Computed values

transition-state theory on HSE06-D3(BJ)//r²SCAN+rVV10 gives the reaction O-H* + Hf(NO3)4 → O-Hf(NO3)3* + HNO3 on a-Al₂O₃ (7.2 OH/nm²) (1.11 nm² cell, gas at 10 Pa) (remark: r2SCAN+rVV10 missed its lab check on sticking probabilities; one patch of a glass that a learned potential made; other bonds change too; the slab has a lower form) a log10(k_rev/s⁻¹) at 250 °C of 10.5 and a log10 γ (γ = reaction probability per collision) at 250 °C of 0.0.
transition-state theory on optB88-vdW//r²SCAN+rVV10 predicts that the reaction MoO2Cl2 → MoO2Cl* + Cl* at a full inhibitor layer of 3-hexyne (bound by hexyne → C6H9* + ½ H2; 3.3 per nm²), less one molecule per cell, on clean (110) surface of molybdenum (1.54 nm² cell, gas at 10 Pa) (remark: not checked against measurements; an unconfirmed saddle; other bonds change too; with estimated vibrations) has a log10(k_rev/s⁻¹) at 400 °C of 9.3.
transition-state theory on optB88-vdW//r²SCAN+rVV10 gives the reaction O-H* + Hf(NEtMe)4 → O-Hf(NEtMe)3* + HNEtMe (Hf(NEtMe)4 = tetrakis(ethylmethylamido)hafnium) at a full inhibitor layer of trimethoxy(propyl)silane (bound by Si(nPr)(OMe)3 + H* → SiC5H13O2* + CH4O; 2.5 per nm²), less one molecule per cell, on a-HfO₂ (6.7 OH/nm²) (1.19 nm² cell, gas at 10 Pa) (remark: not checked against measurements; one patch of a glass that a learned potential made; with estimated vibrations) a log10(k_rev/s⁻¹) at 250 °C of 2.5 and a log10 γ (γ = reaction probability per collision) at 250 °C of -10.5.
transition-state theory on r²SCAN+rVV10 gives the reaction MoOCl4 → MoOCl3* + Cl* at a full inhibitor layer of butylphosphonic acid (bound by BuPO3H2 → PC4H10O3* + ½ H2; 5.4 per nm²) on clean (110) surface of tungsten (1.48 nm² cell, gas at 10 Pa) (remark: not checked against measurements; each molecule is taken to wait as the bound ion; from a constrained structure, not a true saddle; includes a rearrangement of the surface; the inhibitors move aside, over an unknown barrier; the top may be a constrained point on the way into the layer; with estimated vibrations) a log10(k_rev/s⁻¹) at 400 °C of 11.5.
transition-state theory on r²SCAN+rVV10 gives the reaction N-H* + MoOF4 → N-MoOF3* + HF on AlN(0001), with NH2 on three in four of the top Al atoms and NH3 on the rest (1.00 nm² cell, gas at 10 Pa) (remark: this method missed its lab check on sticking probabilities; an unconfirmed saddle; other bonds change too; the polar slab has an unscreened field; the saddle may be that of another motion; with estimated vibrations) a log10(k_rev/s⁻¹) at 250 °C of 3.3 and a log10 γ (γ = reaction probability per collision) at 250 °C of -1.4.
transition-state theory on r²SCAN+rVV10 predicts that the reaction [C2H2N3]* + MoO2Cl2 → Cl* + [C2H2N3]MoO2Cl* at a full inhibitor layer of 1,2,4-triazole (bound by triazole → C2H2N3* + ½ H2; 5.6 per nm²), less one molecule per cell, on bare TiN(100) (1.78 nm² cell, gas at 10 Pa) (remark: not checked against measurements; in the adsorbed product the ligand only bridges to the surface; with estimated vibrations) has a log10(k_rev/s⁻¹) at 400 °C of -1.0.
transition-state theory on r²SCAN+rVV10 gives the reaction O-H* + Ru(PhEt)(Et-chd) → O-Ru(PhEt)(Et-chd·H)* (Ru(PhEt)(Et-chd) = (1-ethyl-1,4-cyclohexadiene)(ethylbenzene)ruthenium) on a-SiO₂ (4.1 OH/nm²) (1.45 nm² cell, gas at 10 Pa) (remark: this method missed its lab check on sticking probabilities; a higher saddle may lie on the way; a lower path may exist; an approximate top, which may be no true saddle; one patch of a glass that a learned potential made; the slab has a lower form) a log10(k_rev/s⁻¹) at 250 °C of 7.6.
transition-state theory on optB88-vdW//r²SCAN+rVV10 gives the reaction C2F3O2* → C2F3O* + O* at a full inhibitor layer of CF3COOH (bound by CF3COOH → C2O2F3* + ½ H2; 6.3 per nm²) on clean (0001) surface of ruthenium (1.57 nm² cell) (remark: r2SCAN+rVV10 missed its lab check on layers' densities and losses; the products may lie far above their lowest places) a log10(k_rev/s⁻¹) at 250 °C of 9.5.
transition-state theory on r²SCAN+rVV10 gives the reaction [C2H3O2]* + Hf(NMe2)4 → NMe2* + [C2H3O2]Hf(NMe2)3* (Hf(NMe2)4 = tetrakis(dimethylamido)hafnium) at a full inhibitor layer of acetic acid (bound by AcOH + OH* → C2H3O2* + H2O; 4.1 per nm²) on a-TiO₂ (4.1 OH/nm²) (1.46 nm² cell, gas at 10 Pa) (remark: not checked against measurements; a higher saddle may lie on the way; an unconfirmed saddle; in the adsorbed product the ligand only bridges to the surface; one patch of a glass that a learned potential made; with estimated vibrations) a log10(k_rev/s⁻¹) at 250 °C of 9.2.
transition-state theory on HSE06-D3(BJ)//r²SCAN+rVV10 predicts that the reaction [C5H7O2]* + Mo(C6H6)2 → [C5H7O2]Mo(C6H6)* + C6H6 at a full inhibitor layer of acetylacetone (enol) (bound by Hacac + NH2* → C5H7O2* + NH3; 3.4 per nm²) on amorphous Si₃N₄ surface with 4.3 NH₂ nm⁻² and 4.3 NH nm⁻² (1.16 nm² cell, gas at 10 Pa) (remark: not checked against measurements; from a constrained structure, not a true saddle; its edge-sharing tetrahedra may be unusually reactive; one patch of a glass that a learned potential made; the slab has a lower form; the top may be a constrained point on the way into the layer; with estimated vibrations) has a log10(k_rev/s⁻¹) at 250 °C of 8.0.
transition-state theory on optB88-vdW//r²SCAN+rVV10 predicts that the reaction MoCl5 → MoCl4* + Cl* at a full inhibitor layer of (dimethylamino)trimethylsilane (bound by SiMe3(NMe2) + H* → SiC3H9* + C2H7N; 3.9 per nm²), less one molecule per cell, on a-Ta₂O₅ (4.7 OH/nm²) (1.27 nm² cell, gas at 10 Pa) (remark: not checked against measurements; a higher saddle may lie on the way; a product has no bond to the surface, and might desorb; an unconfirmed saddle; one patch of a glass that a learned potential made; the slab has a lower form; with estimated vibrations) has a log10(k_rev/s⁻¹) at 400 °C of 3.3.
transition-state theory on ωB97M-V//r²SCAN+rVV10 predicts that the reaction [C4H12NSi]H* + MoO2Cl2 → [C4H12NSi]MoO2Cl* + HCl at a full inhibitor layer of bis(dimethylamino)dimethylsilane (bound by SiMe2(NMe2)2 + 2 H* → SiC4H13N* + C2H7N; 2.0 per nm²) on W native oxide, modeled as a-WO₃ with 4.1 OH/nm² (1.46 nm² cell, gas at 10 Pa) (remark: not checked against measurements; a product has no bond to the surface, and might desorb; from a constrained structure, not a true saddle; one patch of a glass that a learned potential made; other bonds change too; the reference layer relaxed to a lower form; with estimated vibrations) has a log10(k_rev/s⁻¹) at 400 °C of 8.0.